1. S substituting for Rh at the coincidence interface of RhAl(110) with O-terminated α-quartz SiO2(0001), one solute atom per 1.25 nm², matched at 10:6 surface cells, rotated by 0°, SiO2 strained by 0.9% and -1.1%: r2SCAN (remark: not checked against measurements; an idealized interface, with no sites tried inside the SiO2; the partner has distorted; the fracture surfaces are metastable; the conductor would break within itself first; the bare oxygen-rich face may have a lower form) free surface segregation energy, bulk RhAl substitutional site → RhAl fracture surface (negative when surface-bound) -6.72 eV